With RPBE at r²SCAN's lattice, we obtain for O on C's site next to P on Si's site in 4H-SiC (space group P63mc) (4H polytype, charge +2, Cs symmetry) a ⟨d(P–C)⟩ over 3 C neighbors of the defect P of 1.792 angstrom and a ⟨d(O–Si)⟩ over 3 Si neighbors of the defect O of 1.855 angstrom.